## Mg₂AgGeTe₄ (I4̄2m)
r2SCAN+rVV10 results
mean net atomic charge of Ag from Bader analysis: 0.14 e
mean net atomic charge of Mg from Bader analysis: 1.60 e
mean net atomic charge of Ge from Bader analysis: 0.47 e
mean net atomic charge of Te from Bader analysis: -0.95 e